| compound | case | method | remark | barrier to pass through the sheet from its physisorption well on the upper side [eV] |
|---|---|---|---|---|
| one HF molecule on free-standing monolayer h-BN with a triangular 16-atom hole (ten B and six N) whose 12 rim atoms are replaced by O | the relaxed defect's two sides differ, and one is called the upper | rev-vdW-DF2 on r²SCAN+rVV10 geometries | r2SCAN+rVV10 missed its lab check on the few such cases measured; partly strain, at r2SCAN+rVV10's lattice constant | 0.109 |